First-principles data

L10 MnGa, biaxially strained by +1.5% in the (001) plane by AM05 => DOS near EF (about ±0.4 eV) 0.556 states/eV per atom, spin polarization near the Fermi level -35.57 %, max. atomic spin moment ms 2.395 μ_B
Cs2PbSnIBr5 [Pmmm] by PBEsol => ΔEf -1.34 eV per atom